Calculations on Th segregated at the Σ3 (112)[1-10] symmetric tilt grain boundary in fcc Ir (Γ = 1/0.72 atoms/nm²) with PBEsol (remark: the same calculation in r2SCAN missed its lab check) yield a segregation energy from a substitutional site in bulk Ir (negative if bound) (most stable site) of -1.85 eV.